DFT results

We ran HSE06 on Ga at the Sn position (site 1 of 2) in InSn3Te4 (space group P4/mmm, no. 123) (site fraction 1/12) (remark: doubtful) and found that its substitution energy is 0.1 eV. When LaZn3Al (space group I4mm) is calculated with PBEsol, the volume is 19 Å³ per atom. When the (101) surface of Ca4SnP (space group P4/mmm) (8.2 Å film) is calculated with HISS+SOC, the work function is 1.9 eV. When Y8O5N (space group C222, no. 21) is calculated with PBEsol (remark: doubtful: it relaxed to a cell whose proportions differ from the given one's by over 8%), the theoretical band gap is 0.0 eV.